Within HSE, Co on Mg's site in MgO in Fm-3m (net spin 3 μB at charge 0 and 2 μB at charge -1) (remark: such energies were too low in their lab check) is found to have a vertical emission energy for recombination of a conduction band electron with the defect in charge state 0 of 0.26 eV, an E_opt (vertical), electron photoionization to the conduction band from charge -1 of 2.69 eV, a vertical PL energy, valence band hole captured by the defect at q = -1 of 3.85 eV and a vertical photoionisation energy for hole release from charge state 0 of 6.28 eV.